r²SCAN run on Ag at the Cu(111)/TaN(0001) coincidence interface with Ta-terminated WC-type TaN, on the most loosely packed Cu site, 0.66 nm²/solute, 4:3 matched surface cells, rotated 30°, TaN strained by -0.6%/-0.6% (remark: not checked against measurements; an idealized interface, with no sites tried inside the TaN) finished: impurity segregation energy with respect to the substitutional position in bulk Cu (negative = attractive) = 0.10 eV
transition-state theory on rev-vdW-DF2//r2SCAN+rVV10 run on amorphous Si3N4 with 4.3×10¹⁴ cm⁻² NH2 and 4.3×10¹⁴ cm⁻² NH, RuO4 adsorbed on a full inhibitor layer of benzotriazole (bound by benzotriazole + NH2* → C6H4N3* + NH3; 3.4 per nm²), surface cell area 1.16 nm² (remark: not checked against measurements; one patch of a glass that a learned potential made; the slab has a lower form; with estimated vibrations) finished: activation energy of non-dissociative desorption at 250 °C (Arrhenius) = 0.40 eV, log10 k_des (k_des in s⁻¹) for desorption of the intact molecule at 150 °C = 10.6, log10 k_des (k_des in s⁻¹) for desorption of the intact molecule at 250 °C = 11.5, log10 k_des (k_des in s⁻¹) for desorption of the intact molecule at 350 °C = 12.1
RPBE on r2SCAN+rVV10 geometries run on short-circuited IrAl/PbTiO3/IrAl (001) heterostructure with Ir-terminated IrAl and with PbTiO3 in the tetragonal P4mm phase, 16 cation planes thick, ending in TiO2 below and PbO above, CsCl-type IrAl strained to fit the film, abrupt single-domain model, at the bottom electrode (remark: the same calculation in r2SCAN+rVV10 missed its lab check; the electrode is strained by up to 8.3%; carriers spilled into the film in r2SCAN+rVV10, so barriers and fields reflect a pinned band edge, not the interface; includes any change in the interface's bonding) finished: ferroelectric modulation of the electron barrier height (polarisation away from minus towards the electrode) = 0.89 eV
HSE run on interstitial O in amorphous In-Zn oxide (In:Zn = 1:1), at a site where it rests at charge 0 as a peroxide ion, with O bonded to In at 2.19 Å, In at 2.23 Å, In at 2.30 Å, and O bonded to Zn at 1.99 Å, In at 2.27 Å (remark: a learned potential made the glass; not checked against measurements, and a related check on crystals missed; the RPA puts such levels lower in energy; one site in one model; includes a lasting rearrangement of the glass) finished: Ec − ε(0/2-) = 0.73 eV
ωB97M-V//ωB97X-D3(BJ) run on gas-phase dissociation InH(NEt2)⁺ → In(NEt2) + H⁺ (remark: not checked against measurements) finished: energy of dissociation at 0 K = 8.54 eV
r2SCAN+rVV10 run on substrate-free HfO2 film with a thickness of 6 cation layers, cut parallel to the (001) plane of the polar Pca21 crystal, polar axis c, in-plane lattice relaxed, with areas as cut, with 1 × (OH⁻ added on the positive face and H⁺ added on the negative face) per 26 Å² cell (remark: not checked against measurements; rough, as the bare film leaves this phase) finished: total-energy change per pair of compensating surface charges, relative to the bare film, with H2O consumed (negative if favored) = -0.471 eV
r2SCAN-D4/SMD//B3LYP-D4 run on rupture of the Ta–O linkage of TaO(OH)2-OTaO(OH)2 (a molecular model of Ta2O5) in water on attack by HO2⁻ (whose O–O linkage stays intact), microsolvated by 3 extra waters, 1 mol/L etchant, metal binds the entering ligand first (remark: this method missed its lab check; rough, as its top isn't a saddle; the metal has fewer neighbors than in many solids, so may react far more easily than its film; the metal may hold too few waters; ωB97M-V's barriers on metals are below measured ones; forms with a further bridge, which can be much lower, were left out) finished: maximum Gibbs energy rise from the reactants or any on- or off-path minimum to a later transition state at 25 °C = 67.5 kJ/mol, log10 of the reaction rate per bond in 1/s from the Eyring equation at 25 °C with 1 M etchant = 1.0
r2SCAN+rVV10 run on otherwise H-saturated Si(001)(2×1), reaction GeH2(g) → GeH2* (addition to dangling bonds; the Ge atom bridges the two sites) at the two atoms of one dimer (bare Ge and bare Ge), 2.36 nm² supercell (remark: this method missed its lab check on barriers; no saddle was found) finished: Ea from the start of the path = 0.00 eV
HISS run on β-gallium(III) oxide [C2/m], nitrogen at an interstitial site, net magnetization 1 μB (q = +2), 2 μB (q = +1), metastable geometry for q = +2 (remark: this method missed its lab check) finished: ε(2+/+) − Ev = 1.87 eV, Ec − ε(2+/+) = 3.52 eV
r2SCAN + Kubo-Greenwood on PBEsol geometries run on CuAl [C2/m], randomly placed Al vacancies, 12.0 per 100 lattice sites, or 24% of the Al sites, atoms at rest, averaged over directions (remark: not checked against measurements; the lattice partly rebuilt itself on relaxing; a cell changed shape, which a film might not allow; not fully relaxed) finished: ρ0 = 51.3 μΩ·cm, ratio of residual resistivity ρ0 to defect content = 4.3 μΩ cm per % of sites
r2SCAN+rVV10 run on freestanding (101)-oriented tetragonal Hf0.5Zr0.5O2 (P42/nmc) thin film with a thickness of 4 cation layers, pristine surface, alternating planes of hafnium and zirconium, indexed using lattice parameters 3.6, 3.6 and 5.2 Å (remark: not checked against measurements) finished: interplanar spacing of cation planes 1 and 2, indexed from the surface with the higher vacuum energy level = 2.890 Å, interplanar spacing of cation planes 2 and 3, indexed from the surface with the higher vacuum energy level = 2.934 Å, interplanar spacing of cation planes 3 and 4, indexed from the surface with the higher vacuum energy level = 2.886 Å
rev-vdW-DF2 run on CH2 adsorbed on Al-terminated θ-CuAl2(001) precovered with 8.2 CH3 per nm², 1.46 nm² cell (remark: the surface itself rearranges; the layer rearranges into a higher form than its reference, and a lower one may exist) finished: minimum bond length from adsorbed-species carbon to surface aluminum = 1.98 Å, longest carbon-hydrogen bond length in the adsorbate = 1.10 Å
ωB97M-V//ωB97X-D3(BJ) run on reaction Bi(NH2)3(g) + e⁻ → Bi(NH2)2(g) + NH2⁻(g) (remark: not checked against measurements) finished: thermodynamic energy threshold E_thr at 0 K = 1.82 eV
r2SCAN+rVV10 run on H-covered Al0.25Ga0.75N(000-1), reaction Mg(C5H5)2(g) + H* → MgC5H5* + C5H6(g) (exchange with a surface group; the molecule's C atom bonds to the surface group's H atom, and the rest of the molecule stays on the surface) at a surface N atom, H on three top atoms in four, 1.04 nm² cell (remark: one random arrangement of the alloy) finished: zero-point energy correction to the adsorption energy before reaction = 0.01 eV, zero-point energy correction to the reaction energy from the separated reactants to the separated products = -0.05 eV
scalar-relativistic LDA run on isolated system of one neutral argon atom and one neutral mercury atom, lowest-lying state found, measured from the free-atom dissociation limit (remark: not checked against measurements) finished: pair potential V(r) at r = 0.7 Å = 670.6 eV, pair potential V(r) at r = 0.8 Å = 402.9 eV, pair potential V(r) at r = 0.9 Å = 249.4 eV, pair potential V(r) at r = 1 Å = 159.7 eV, pair potential V(r) at r = 1.1 Å = 105.2 eV, pair potential V(r) at r = 1.2 Å = 70.51 eV
r2SCAN+rVV10//rev-vdW-DF2 run on Al(CH3)Br2 adsorbed on Al-terminated γ-TiAl(110) (remark: the same calculation in rev-vdW-DF2 missed its lab check; some starts fell apart, so it may be short-lived; the slab's lower magnetic state isn't used) finished: adsorption energy E_ads (negative = bound) = -1.93 eV, E_f (vs. Al(s), HBr(g), CH4(g), H2(g)) = -3.47 eV